First-principles data

* Mg2PBr in R3m: r²SCAN+rVV10 electron effective mass 0.23 m_e
* In4AlSb5 in R3m: r²SCAN+D3(BJ) electron effective mass 0.03 m_e
* HfSi2O6 in C2: DFT-PBE electron effective mass 0.56 m_e
* Al2InGa3As6 in P31m, -0.8% biaxial strain in the (0001) plane: DFT-PBEsol electron effective mass 0.05 m_e
* YNbO4 (yttrium orthoniobate) in P21/c, uniaxial strain ε = +2.4% along [001]: DFT-PBE (remark: doubtful: the differences between the cells may be largely numerical noise or rounding) electron effective mass 0.72 m_e
* W2SSe3 in C2/m, applied [010]–[100] shear of +3%: r²SCAN+D3(BJ) (remark: doubtful) electron effective mass 0.51 m_e
* Pb2ScNbO6 (PSN) in P4/mmm: r²SCAN+rVV10 (remark: doubtful) electron effective mass 0.45 m_e
* double perovskite MgLa2TiO6, at 9 GPa: DFT-PBE electron effective mass 2.00 m_e
* Ga3AlP3Sb in Pmm2, on the lattice of Ga3AlAs3Sb: DFT-r2SCAN electron effective mass 0.09 m_e
* LiCoOSe in R3m, at 3 GPa: DFT-r2SCAN electron effective mass 2.09 m_e
* Ga2InBN4 in Pm: vdW-DF electron effective mass 0.21 m_e
* CdCl2 in R-3m, +3% biaxial strain in the (0001) plane: PBE+D3 electron effective mass 0.37 m_e
* W3MoS4Se4 in Pm, +1.5% uniaxial strain along [010]: DFT (LDA) electron effective mass 0.67 m_e
* GeSi3O8 in P2/m, +1% isotropic strain within the (001) plane: GLLB-SC electron effective mass 0.49 m_e
* Cd2TiSiO6 in P4/mmm: DFT-PBE (remark: doubtful: the gap is so narrow that the bands may be inverted) electron effective mass 0.20 m_e
* α-disodium carbonate: DFT-r2SCAN electron effective mass 0.61 m_e
* cubic Rb2KInF6, +2.4% isotropic strain within the (001) plane: DFT-r2SCAN electron effective mass 0.56 m_e
* Ga2AlN3 in P63mc: DFT-PBEsol electron effective mass 0.21 m_e
* cubic BaTiO3 in Pm-3m: DFT-PBEsol electron effective mass 0.56 m_e [experiment: BaTiO3 (phase not stated): electron mass = 10 m_e (smallest effective mass, slightly oxygen-deficient)]
* BiAlO3 in R3m, +1.5% isotropic strain within the (0001) plane: DFT-r2SCAN electron effective mass 0.33 m_e
* RbNa5S6 in Amm2, +1.5% isotropic strain within the (010) plane: DFT (LDA) electron effective mass 0.35 m_e
* Sc4AlN5 in C2/m, +3% isotropic strain within the (010) plane: DFT-PBE (remark: doubtful: the gap is so narrow that the bands may be inverted) electron effective mass 0.28 m_e
* half-Heusler TaFeSb in F-43m, -0.5% isotropic strain within the (001) plane: DFT-PBEsol (remark: doubtful) electron effective mass 0.33 m_e
* MgZn5O6 in Cm, uniaxial strain ε = +2.4% along [100]: PBE+D3 electron effective mass 0.19 m_e